Simulation summary

[PBEsol+D3] orthorhombic ordered AlSb0.875As0.125 [Fmm2, No. 42] (remark: doubtful: it includes the strain energy of another functional's geometry): E_f = -0.1 eV atom⁻¹
[MACE-MPA-0 (machine-learned potential)] Cr2AlC [R3m]: E_f = -0.2 eV atom⁻¹
[GGA-PBEsol] Hf6CuAuAl4 [I4/mmm]: E_f = -0.4 eV atom⁻¹
[MACE-MPA-0 (machine-learned potential)] Sc3CrN4 [P2/c]: E_f = -1.6 eV atom⁻¹
[SCAN] cubic Pt3Si [Pm-3m, No. 221]: E_f = -0.4 eV atom⁻¹; vs experimental value: Pt3Si (phase not stated): formation enthalpy -210.9 kJ/mol
[r²SCAN] orthorhombic Co7Ag [Fmm2, No. 42] (remark: doubtful: it includes the strain energy of another functional's geometry): E_f = 0.2 eV atom⁻¹
[HSE] tetragonal Y2Pt2In [P4/mbm, No. 127]: E_f = -1.2 eV atom⁻¹
[PET-OMat-S (machine-learned potential)] Tm3PbGe [Pm-3m]: E_f = -0.3 eV atom⁻¹
[MACE-MPA-0 (machine-learned potential)] rhombohedral LaGaH6 [R-3m, No. 166]: E_f = -0.2 eV atom⁻¹
[HSE] LiZnFeO3 [C2] (remark: doubtful: it includes the strain energy of another functional's geometry): E_f = -1.7 eV atom⁻¹
[r²SCAN] orthorhombic Ti3TaCo4Ga4 [Pmm2, No. 25] (remark: doubtful: it includes the strain energy of another functional's geometry): E_f = -0.3 eV atom⁻¹
[PET-OMAD-S (machine-learned potential)] tetragonal CaPb2S3 [I4/mmm, No. 139]: E_f = -1.1 eV atom⁻¹